First-principles data

Q: What does r²SCAN+rVV10 give for a surface O atom (bonded to Si, and to Ge of the adsorbate; level with the adsorbate-free surface's top heavy atom; one of 2 alike) beside the adsorbed product of the step O-H* + O-GeCl3* → (O)2GeCl2* + HCl (earlier: GeCl4 binds at O-H and loses Cl as HCl) on amorphous SiO2 with 4.1 OH per nm² (coverage 0.69 per nm²) (remark: one small patch, and a learned potential made the glass; the surface is metastable, as it has a lower form; the product may have lower forms)?
A: The O–Si bond length is 1.61 Å and the O(surface)-Ge(adsorbate) bond distance is 1.74 Å.